First-principles data

TiVMo2 in F-43m | r²SCAN | imaginary dielectric function ε2 (interband only) at 0.5 eV: 136 | imaginary dielectric function ε2 (interband only) at 0.75 eV: 85 | imaginary dielectric function ε2 (interband only) at 1 eV: 48 | imaginary dielectric function ε2 (interband only) at 1.25 eV: 29 | imaginary dielectric function ε2 (interband only) at 1.5 eV: 25 | imaginary dielectric function ε2 (interband only) at 2 eV: 27
YPd3B in P4mm | r²SCAN | imaginary dielectric function ε2 (interband only) at 0.5 eV: 15 | imaginary dielectric function ε2 (interband only) at 0.75 eV: 35 | imaginary dielectric function ε2 (interband only) at 1 eV: 32 | imaginary dielectric function ε2 (interband only) at 1.25 eV: 36 | imaginary dielectric function ε2 (interband only) at 1.5 eV: 33 | imaginary dielectric function ε2 (interband only) at 2 eV: 21
HfZr2Sn2 in P4/mbm | r²SCAN | imaginary dielectric function ε2 (interband only) at 3 eV: 13 | imaginary dielectric function ε2 (interband only) at 5 eV: 9.7
Y2InAl in Amm2 | r²SCAN | imaginary dielectric function ε2 (interband only) at 3 eV: 9.0 | imaginary dielectric function ε2 (interband only) at 5 eV: 11
TaNiIrAl in F-43m | r²SCAN | imaginary dielectric function ε2 (interband only) at 3 eV: 13 | imaginary dielectric function ε2 (interband only) at 5 eV: 12
Pt5CdSb in P4/mmm | r²SCAN | imaginary dielectric function ε2 (interband only) at 0.5 eV: 34 | imaginary dielectric function ε2 (interband only) at 0.75 eV: 46 | imaginary dielectric function ε2 (interband only) at 1 eV: 68 | imaginary dielectric function ε2 (interband only) at 1.25 eV: 44 | imaginary dielectric function ε2 (interband only) at 1.5 eV: 33 | imaginary dielectric function ε2 (interband only) at 2 eV: 29
Y5Si3 in P63/mcm | r²SCAN | imaginary dielectric function ε2 (interband only) at 0.5 eV: 22 | imaginary dielectric function ε2 (interband only) at 0.75 eV: 19 | imaginary dielectric function ε2 (interband only) at 1 eV: 15 | imaginary dielectric function ε2 (interband only) at 1.25 eV: 17 | imaginary dielectric function ε2 (interband only) at 1.5 eV: 23 | imaginary dielectric function ε2 (interband only) at 2 eV: 16
BaCaPd2Zn2 in P-3m1 | r²SCAN | imaginary dielectric function ε2 (interband only) at 3 eV: 7.4 | imaginary dielectric function ε2 (interband only) at 5 eV: 3.3
La2MgRh4Ge3 in P-4m2 | r²SCAN | imaginary dielectric function ε2 (interband only) at 0.5 eV: 50 | imaginary dielectric function ε2 (interband only) at 0.75 eV: 38 | imaginary dielectric function ε2 (interband only) at 1 eV: 35 | imaginary dielectric function ε2 (interband only) at 1.25 eV: 25 | imaginary dielectric function ε2 (interband only) at 1.5 eV: 17 | imaginary dielectric function ε2 (interband only) at 2 eV: 17
ScNi2Cu in P4/mmm | r²SCAN | imaginary dielectric function ε2 (interband only) at 0.5 eV: 6.7 | imaginary dielectric function ε2 (interband only) at 0.75 eV: 21 | imaginary dielectric function ε2 (interband only) at 1 eV: 29 | imaginary dielectric function ε2 (interband only) at 1.25 eV: 42 | imaginary dielectric function ε2 (interband only) at 1.5 eV: 58 | imaginary dielectric function ε2 (interband only) at 2 eV: 33
NiSn2 in Fm-3m | r²SCAN | imaginary dielectric function ε2 (interband only) at 0.5 eV: 14 | imaginary dielectric function ε2 (interband only) at 0.75 eV: 12 | imaginary dielectric function ε2 (interband only) at 1 eV: 14 | imaginary dielectric function ε2 (interband only) at 1.25 eV: 17 | imaginary dielectric function ε2 (interband only) at 1.5 eV: 24 | imaginary dielectric function ε2 (interband only) at 2 eV: 41
NbFe4Ir in F-43m | r²SCAN | imaginary dielectric function ε2 (interband only) at 3 eV: 16 | imaginary dielectric function ε2 (interband only) at 5 eV: 11
WRuZn in P4/nmm | r²SCAN | imaginary dielectric function ε2 (interband only) at 3 eV: 31 | imaginary dielectric function ε2 (interband only) at 5 eV: 14
La2GeS in I4_1/amd | r2SCAN+rVV10 | imaginary dielectric function ε2 (interband only) at 3 eV: 7.4 | imaginary dielectric function ε2 (interband only) at 5 eV: 6.3
WFe4Ni in F-43m | r²SCAN | imaginary dielectric function ε2 (interband only) at 3 eV: 24 | imaginary dielectric function ε2 (interband only) at 5 eV: 10
CaScAu4Al2 in R-3m | r²SCAN | imaginary dielectric function ε2 (interband only) at 0.5 eV: 57 | imaginary dielectric function ε2 (interband only) at 0.75 eV: 50 | imaginary dielectric function ε2 (interband only) at 1 eV: 35 | imaginary dielectric function ε2 (interband only) at 1.25 eV: 24 | imaginary dielectric function ε2 (interband only) at 1.5 eV: 18 | imaginary dielectric function ε2 (interband only) at 2 eV: 11
TbPtSn in Pnma | r²SCAN | imaginary dielectric function ε2 (interband only) at 3 eV: 11 | imaginary dielectric function ε2 (interband only) at 5 eV: 9.4
BaIr6In12 in R-3m | r²SCAN | imaginary dielectric function ε2 (interband only) at 0.5 eV: 86 | imaginary dielectric function ε2 (interband only) at 0.75 eV: 41 | imaginary dielectric function ε2 (interband only) at 1 eV: 25 | imaginary dielectric function ε2 (interband only) at 1.25 eV: 19 | imaginary dielectric function ε2 (interband only) at 1.5 eV: 21 | imaginary dielectric function ε2 (interband only) at 2 eV: 18
Zr2Rh in I4/mmm | r²SCAN | imaginary dielectric function ε2 (interband only) at 0.5 eV: 78 | imaginary dielectric function ε2 (interband only) at 0.75 eV: 58 | imaginary dielectric function ε2 (interband only) at 1 eV: 30 | imaginary dielectric function ε2 (interband only) at 1.25 eV: 27 | imaginary dielectric function ε2 (interband only) at 1.5 eV: 30 | imaginary dielectric function ε2 (interband only) at 2 eV: 29
BaRu2Ga2C in P4/mmm | r²SCAN | imaginary dielectric function ε2 (interband only) at 3 eV: 12 | imaginary dielectric function ε2 (interband only) at 5 eV: 5.7
ZrNbCu2Ge4 in P4mm | r²SCAN | imaginary dielectric function ε2 (interband only) at 3 eV: 18 | imaginary dielectric function ε2 (interband only) at 5 eV: 13
SrAu2Te2 in P-3m1 | r2SCAN+rVV10 | imaginary dielectric function ε2 (interband only) at 3 eV: 11 | imaginary dielectric function ε2 (interband only) at 5 eV: 7.2
BaPt2GeBi in P21/m | r²SCAN | imaginary dielectric function ε2 (interband only) at 0.5 eV: 48 | imaginary dielectric function ε2 (interband only) at 0.75 eV: 31 | imaginary dielectric function ε2 (interband only) at 1 eV: 27 | imaginary dielectric function ε2 (interband only) at 1.25 eV: 25 | imaginary dielectric function ε2 (interband only) at 1.5 eV: 19 | imaginary dielectric function ε2 (interband only) at 2 eV: 16
SrMnFeP2 in I-4m2 | r²SCAN | imaginary dielectric function ε2 (interband only) at 3 eV: 9.1 | imaginary dielectric function ε2 (interband only) at 5 eV: 7.8
SrNi4GeP2 in P4/mmm | r²SCAN | imaginary dielectric function ε2 (interband only) at 0.5 eV: 44 | imaginary dielectric function ε2 (interband only) at 0.75 eV: 38 | imaginary dielectric function ε2 (interband only) at 1 eV: 33 | imaginary dielectric function ε2 (interband only) at 1.25 eV: 24 | imaginary dielectric function ε2 (interband only) at 1.5 eV: 19 | imaginary dielectric function ε2 (interband only) at 2 eV: 14
Ca2Ir2Zn3Sn in Cm | r²SCAN | imaginary dielectric function ε2 (interband only) at 0.5 eV: 79 | imaginary dielectric function ε2 (interband only) at 0.75 eV: 44 | imaginary dielectric function ε2 (interband only) at 1 eV: 30 | imaginary dielectric function ε2 (interband only) at 1.25 eV: 24 | imaginary dielectric function ε2 (interband only) at 1.5 eV: 24 | imaginary dielectric function ε2 (interband only) at 2 eV: 15
Mo4InAlC2 in P-6m2 | r²SCAN | imaginary dielectric function ε2 (interband only) at 0.5 eV: 34 | imaginary dielectric function ε2 (interband only) at 0.75 eV: 22 | imaginary dielectric function ε2 (interband only) at 1 eV: 21 | imaginary dielectric function ε2 (interband only) at 1.25 eV: 28 | imaginary dielectric function ε2 (interband only) at 1.5 eV: 33 | imaginary dielectric function ε2 (interband only) at 2 eV: 11
Y2AlSi2 in P4/mbm | r²SCAN | imaginary dielectric function ε2 (interband only) at 0.5 eV: 32 | imaginary dielectric function ε2 (interband only) at 0.75 eV: 24 | imaginary dielectric function ε2 (interband only) at 1 eV: 17 | imaginary dielectric function ε2 (interband only) at 1.25 eV: 21 | imaginary dielectric function ε2 (interband only) at 1.5 eV: 22 | imaginary dielectric function ε2 (interband only) at 2 eV: 21
Sc2Mn3Ru in P6_3/mmc | r²SCAN | imaginary dielectric function ε2 (interband only) at 0.5 eV: 63 | imaginary dielectric function ε2 (interband only) at 0.75 eV: 57 | imaginary dielectric function ε2 (interband only) at 1 eV: 41 | imaginary dielectric function ε2 (interband only) at 1.25 eV: 37 | imaginary dielectric function ε2 (interband only) at 1.5 eV: 31 | imaginary dielectric function ε2 (interband only) at 2 eV: 23
NiAl5 in P4/mmm | r²SCAN | imaginary dielectric function ε2 (interband only) at 3 eV: 13 | imaginary dielectric function ε2 (interband only) at 5 eV: 4.3
Sc3P2Te in P6_3/mmc | r²SCAN | imaginary dielectric function ε2 (interband only) at 3 eV: 12 | imaginary dielectric function ε2 (interband only) at 5 eV: 8.9
Nb14IrPt in Cmmm | r²SCAN | imaginary dielectric function ε2 (interband only) at 3 eV: 18 | imaginary dielectric function ε2 (interband only) at 5 eV: 16